DFT results

Ti₅VNiPd [Pmm2], under biaxial strain of +4.5% in the (100) plane, other dimensions fixed by rVV10 -> electronic DOS in a window of about ±0.2 eV centered on the Fermi energy 1.326 states/eV per atom
TiAgZn [P6̄m2] by r²SCAN-L -> electronic DOS in a window of about ±0.2 eV centered on the Fermi energy 0.712 states/eV per atom, Fermi-surface average of v_F 3.171 10⁵ m/s
TiAu₄Al₃ [P4/mmm] by LDA -> electronic DOS in a window of about ±0.2 eV centered on the Fermi energy 0.321 states/eV per atom
CaYSe₂ [R3̄m] by PBEsol -> electronic DOS in a window of about ±0.2 eV centered on the Fermi energy 0.356 states/eV per atom, Fermi-surface average of v_F 6.450 10⁵ m/s, arithmetic mean of the Voigt and Reuss shear moduli 41.68 GPa, E_Hill 103.8 GPa, c11 121.3 GPa, c12 33.42 GPa
Ag₇Al [Fm3̄m] by r2SCAN -> electronic DOS in a window of about ±0.2 eV centered on the Fermi energy 0.211 states/eV per atom
SbO₂At [Cmcm], under biaxial strain of +2% in the (001) plane, other dimensions fixed by optB88-vdW (remark: doubtful: it relaxed to a cell whose proportions differ from the given one's by over 8%) -> electronic DOS in a window of about ±0.2 eV centered on the Fermi energy 0.640 states/eV per atom, energy difference ΔE with respect to the unstrained lattice 5.689 meV/atom, average in-plane stress (σ_xx + σ_yy)/2 (tensile > 0) 1.865 GPa
YTa2Si2C [P4/mmm], on the lattice of YMo2Si2C by r2SCAN -> electronic DOS in a window of about ±0.2 eV centered on the Fermi energy 0.389 states/eV per atom, intraband plasma frequency ω_p (isotropic average) 3.530 eV, free-carrier plasma energy in the ab plane 3.775 eV, unscreened plasma frequency along c 2.983 eV, bulk resistivity × MFP, directional mean 18.69 10⁻¹⁶ Ω m², basal-plane resistivity scaling figure of merit (ρ_0λ) 16.25 10⁻¹⁶ Ω m²
SrMg₆Y [P4/mmm], fixed CaMg₆Y cell by LDA -> electronic DOS in a window of about ±0.2 eV centered on the Fermi energy 0.854 states/eV per atom
Y₂HfIn₃ [P4/mmm], fixed Sc₂HfIn₃ cell by WC -> electronic DOS in a window of about ±0.2 eV centered on the Fermi energy 0.812 states/eV per atom
AlMo₇ [P4/mmm] by SCAN+rVV10 -> electronic DOS in a window of about ±0.2 eV centered on the Fermi energy 0.723 states/eV per atom
Cd2Cu [I4/mmm] by TM -> electronic DOS in a window of about ±0.2 eV centered on the Fermi energy 0.228 states/eV per atom, Fermi-surface average of v_F 13.95 10⁵ m/s
CaSn2Sb [P4/mmm], -4.5% biaxial strain in the (001) plane, other dimensions held by MS-B86bl -> electronic DOS in a window of about ±0.2 eV centered on the Fermi energy 0.466 states/eV per atom, average in-plane stress (σ_xx + σ_yy)/2 (tensile > 0) -6.720 GPa
CuGe₂P₃ [Imm2], fixed CuSi₂P₃ cell by PBEsol -> electronic DOS in a window of about ±0.2 eV centered on the Fermi energy 0.080 states/eV per atom
CoPtW₂P₄ [P3̄m1], fixed CoNiW₂P₄ cell by HSE06 -> electronic DOS in a window of about ±0.2 eV centered on the Fermi energy 0.208 states/eV per atom
La₂Rh₃Ge [R3̄m], under biaxial strain of -4.5% in the (0001) plane by HSE06 -> electronic DOS in a window of about ±0.2 eV centered on the Fermi energy 0.433 states/eV per atom, energy difference ΔE with respect to the unstrained lattice 51.59 meV/atom, average in-plane stress (σ_xx + σ_yy)/2 (tensile > 0) -10.76 GPa
MgZrCuAg [F4̄3m] by LDA (VWN) -> electronic DOS in a window of about ±0.2 eV centered on the Fermi energy 0.500 states/eV per atom, Fermi-surface average of v_F 4.575 10⁵ m/s
Hf₂V₃Pt [R3̄m], -0.75% [0001] uniaxial strain by LDA -> electronic DOS in a window of about ±0.2 eV centered on the Fermi energy 0.856 states/eV per atom
CaScRh₂ [P4/mmm], fixed CaYRh₂ cell by LDA (VWN)+SOC (remark: doubtful) -> electronic DOS in a window of about ±0.2 eV centered on the Fermi energy 0.469 states/eV per atom, Fermi-surface average of v_F 5.339 10⁵ m/s
La₂PtCuN [P4/mmm] by optB86b-vdW -> electronic DOS in a window of about ±0.2 eV centered on the Fermi energy 0.625 states/eV per atom
Pt₂CuZn [Pmmm] by PBEsol -> electronic DOS in a window of about ±0.2 eV centered on the Fermi energy 0.361 states/eV per atom, Fermi-surface average of v_F 6.969 10⁵ m/s, arithmetic mean of the Voigt and Reuss shear moduli 68.58 GPa, E_Hill 185.9 GPa, intraband plasma frequency ω_p (isotropic average) 6.763 eV, bulk resistivity × MFP, directional mean 9.229 10⁻¹⁶ Ω m²
In₂GaBi₃ [I4̄m2] by HSE06 -> electronic DOS in a window of about ±0.2 eV centered on the Fermi energy 0.036 states/eV per atom
CaPtSi3 [I4mm] by MS0 -> electronic DOS in a window of about ±0.2 eV centered on the Fermi energy 0.270 states/eV per atom
Zr₄GeSi [I422], under biaxial strain of -4.5% in the (100) plane by MS-B86bl -> electronic DOS in a window of about ±0.2 eV centered on the Fermi energy 0.449 states/eV per atom, energy difference ΔE with respect to the unstrained lattice 71.71 meV/atom, average in-plane stress (σ_xx + σ_yy)/2 (tensile > 0) -13.68 GPa
Ta₃In [P4/mmm] by HSE12 -> electronic DOS in a window of about ±0.2 eV centered on the Fermi energy 0.334 states/eV per atom, Fermi-surface average of v_F 6.242 10⁵ m/s